Formula & Space group & System & Method & Remark & Result \\
\hline
alpha-quartz silica & P3$_{2}$21, No. 154 & O self-interstitial adjacent to the O self-interstitial ($\mathrm{O_{i}}$–$\mathrm{O_{i}}$), charge -2, atom: O with 2 Si at 1.58 to 1.75 Å, 2.4 Å from the defect & PBEsol ΔSCF on r2SCAN geometries & such values missed their lab check & ΔE$_{B}$(O 1s) relative to the perfect crystal -3.07 eV \\
amorphous InGaZnO$_{4}$ with a low mass density of 4.75 g cm⁻³ & - & O atom (neighbours Ga at 1.82 Å (which has 4 O), Zn at 1.95 Å (4 O), In at 2.02 Å (6 O), In at 2.61 Å (6 O); 3.82 Å from the defect) at an O vacancy (charge +2; the missing O was bonded to 1 In, 1 Ga and 1 Zn; nearest metals Zn at 2.3 Å, In at 3.3 Å, Ga at 3.3 Å and In at 3.6 Å) & LAK ΔSCF on r2SCAN geometries & not checked against measurements; a learned potential made the glass; without the cell's charged background, about 0.2 eV higher per unit of positive charge & O 1s chemical shift in binding energy, referenced to the average of all O sites in the defect-free film 0.07 eV \\
amorphous HfO2 & - & reaction Hf-O + H2 → Hf-H + H-O of one molecule with one Hf-O bond, at one 2.2 Å bond picked as typical, with the attacked Hf bonded to 8 O, and the leaving O to 3 Hf at angles of 103° and 144° to the bond & r2SCAN+rVV10 & barely checked against measurements; a learned potential made the glass; other bonds change too; probably about 0.2 eV too low, to judge by coupled cluster on molecules; the search is unsure in glasses with a metal; includes the molecule's move from another atom, where it may react more easily; the attacked bond doesn't fully break; a higher saddle may lie on the way & activation energy relative to the molecule's lowest-energy state next to the bond 2.27 eV \\
H loss from cyclo[C(CHCH$_{3}$)CHCHCHCHCH]* to the surface, giving cyclo[C(CHCH$_{2}$)CHCHCHCHCH]* + H*, on Ru(10-11) & - & - & harmonic transition-state theory on r2SCAN+rVV10//rev-vdW-DF2 & the same calculation in rev-vdW-DF2 missed its lab check on barriers & log₁₀ of the forward rate constant k$_{f}$ (s⁻¹) at 200 °C 10.7; log₁₀ of the forward rate constant k$_{f}$ (s⁻¹) at 300 °C 11.1; log₁₀ of the forward rate constant k$_{f}$ (s⁻¹) at 400 °C 11.3; log10 of the reverse rate coefficient in s⁻¹ per surface site at 300 °C, for unit coverages of the reacting species 4.6 \\